Simulation summary

crystal	space group	method	remark	result
TaSbSe4	C2/m	r2SCAN+rVV10	-	bulk modulus B_0 33 GPa
EuNiIn2	Cmcm	r2SCAN	-	reflectance at 450 nm 50 %; reflectance at 550 nm 50 %; reflectance at 633 nm 49 %; reflectance at 650 nm 49 %
orthorhombic IrCoSc	Imma, orthorhombic	r2SCAN	-	Sc spin moment magnitude (with SOC) 0.15 μ_B; Co spin moment magnitude (with SOC) 1.83 μ_B; Ir spin moment magnitude (with SOC) 0.29 μ_B; total spin mag. moment incl. SO coupling 1.78 μB per formula unit
monoclinic CuZn3O9P2	C2/m, monoclinic	HSE06	-	theoretical minimum vertical gap between the valence and conduction bands 3.56 eV
tetragonal Al6Ga2La	P4/mmm, tetragonal	r2SCAN	-	spectral width of the hyperbolic regime 0.00 eV; average imaginary part of the interband relative permittivity (800–2500 nm) 64
tetragonal Al6NiY	P4/mmm, tetragonal	r2SCAN	-	intraband plasma frequency 4.39 eV; rms electron group velocity at E_F 8.75 ×10⁵ m/s; ρλ 23.5 ×10⁻¹⁶ Ω m²; lowest Drude plasma frequency 4.39 eV; maximum plasma frequency 4.40 eV; ρλ along the most favorable axis 21.4 ×10⁻¹⁶ Ω m²
La6Zn5Al	Cmmm	r2SCAN	-	V/N 26.7 A^3/atom
Sc2NiGe2	P4/mbm	r2SCAN	-	⟨V_Bader⟩(Sc) 11.6 Å3; ⟨V_Bader⟩(Ni) 18.0 Å3; ⟨V_Bader⟩(Ge) 21.4 Å3
Rb2SiO3	P21/c	r2SCAN	-	electron effective mass 0.48 mₑ
monoclinic Cu2IBr3	Pm, monoclinic	r2SCAN+rVV10	-	formation energy per atom -0.35 eV/atom
monoclinic Sc5PSe5	C2/m, monoclinic	r2SCAN	metallic, and in good metals electrons carry most of the heat	B/G ratio 1.47; longitudinal elastic wave velocity (v_l) 5.67 km s⁻¹; shear wave velocity 3.38 km s⁻¹; average elastic wave velocity v_m 3.74 km s⁻¹; Debye temperature θ_D 401 K; κ_min 0.89 W m⁻¹ K⁻¹
orthorhombic BNH3F3	Pbca, orthorhombic	r2SCAN+rVV10	-	density-of-states mass of conduction electrons 0.61 mₑ; effective DOS N_c (T = 300 K) 1.2e+19 cm⁻³; splitting between the lowest and second-lowest conduction bands 1.49 eV; valence-band hole effective mass 9.3 mₑ; DOS effective mass m*_DOS (holes) 9.4 mₑ; hole effective density of states (Nv) at 300 K 7.3e+20 cm⁻³
monoclinic Au4Sr3Si2	C2/m, monoclinic	r2SCAN	-	elastic stiffness constant C44 24.9 GPa; elastic stiffness constant C55 30.6 GPa; elastic stiffness constant C66 23.6 GPa; elastic stiffness constant C15 -13.6 GPa; elastic stiffness constant C25 -12.7 GPa; elastic stiffness constant C35 -15.5 GPa
tetragonal CmPoBr	P4/nmm, tetragonal	r2SCAN+rVV10	-	energy above the hull (EAH) 45 meV/atom; cohesive energy per atom 4.24 eV/atom; ρ_calc 9.98 g/cc; total magnetization 7 μB per formula unit; formation energy E_f calculated with spin–orbit coupling (SOC) -1.462 eV/atom
tetragonal Cu2Pd5Te	I4/mmm, tetragonal	r2SCAN	-	reflectance at 450 nm 54 %; reflectance at 550 nm 58 %; reflectance at 633 nm 62 %; reflectance at 650 nm 64 %
rhombohedral SmTlTe2	R-3m, rhombohedral	r2SCAN+rVV10	-	Tl 6s orbital occupancy per atom 1.9; occupied Tl 6s band centre relative to the VBM -5.36 eV; Tl 6p orbital occupancy per atom 1.0; Sm 5d orbital occupancy per atom 1.9; Te 5s orbital occupancy per atom 1.7; occupied Te 5s band centre relative to the VBM -11.16 eV
tetragonal SnNi6Si	P4/mmm, tetragonal	r2SCAN	-	reflectance at 450 nm 56 %; reflectance at 550 nm 67 %; reflectance at 633 nm 70 %; reflectance at 650 nm 70 %
orthorhombic Rb4FrBr5	Immm, orthorhombic	r2SCAN+rVV10	-	electron effective mass along a 0.37 mₑ; m_e* along b 0.37 mₑ; m_e*[001] 0.39 mₑ
triclinic Ru3Sr2O10	P-1, triclinic	r2SCAN	-	elastic stiffness constant C44 51.4 GPa; elastic stiffness constant C55 52.7 GPa; elastic stiffness constant C66 16.7 GPa; elastic stiffness constant C14 1.4 GPa; elastic stiffness constant C15 -0.3 GPa; elastic stiffness constant C16 2.0 GPa
orthorhombic CdIrLa	Cmcm, orthorhombic	r2SCAN	-	density of states at the Fermi level 0.48 per eV per atom
orthorhombic CuIrB	Fdd2, orthorhombic	r2SCAN	-	colour parameter L* 75; a* coordinate in CIELAB color space 1; colour coordinate b* 1; chroma in the CIE L*a*b* colour space 1
cubic TiHfBa2S6	Fm-3m, cubic	r2SCAN	-	density-of-states mass of conduction electrons 1.4 mₑ; effective DOS N_c (T = 300 K) 4.3e+19 cm⁻³; splitting between the lowest and second-lowest conduction bands 0.00 eV; valence-band hole effective mass 0.89 mₑ; DOS effective mass m*_DOS (holes) 2.6 mₑ; hole effective density of states (Nv) at 300 K 1.1e+20 cm⁻³
monoclinic Sn6PTe3Se2	C2/m, monoclinic	r2SCAN+rVV10	-	Sn 5s orbital occupancy per atom 1.8; DOS-weighted average of E − E_F over occupied Sn 5s states -6.17 eV; Sn 5p orbital occupancy per atom 1.9; P 3p orbital occupancy per atom 3.7; DOS-weighted average of E − E_F over occupied P 3p states -3.23 eV; Te 5s orbital occupancy per atom 1.8
monoclinic PuAgNaS3	P21/m, monoclinic	r2SCAN	-	electron effective mass 6.30 mₑ